Task: estimate the GGA-PBEsol result for the 8-formula-unit SrTiO3 perovskite supercell with 5 Hf substituted for Ti (one quasi-random cell, stress-free) (remark: not checked against measurements).
Answer: relative energy ΔE referenced to 0.375 perovskite SrTiO3 and 0.625 perovskite SrHfO3 62.3 meV per formula unit